{"formula": "a-InGaZnO4", "case": "Zn atom (bonded to 4 O; 3.80 Å from the defect) at interstitial H (charge +1; as a hydroxyl; nearest metals Zn at 2.2 Å, Ga at 2.3 Å, In at 2.4 Å, In at 2.6 Å and Zn at 2.7 Å)", "xc": "DFT (r2SCAN)", "remark": "such values missed their lab check; a learned potential made the glass", "C_Q(⁶⁷Zn) [MHz]": -20.1, "quadrupolar asymmetry parameter ηQ": 0.84}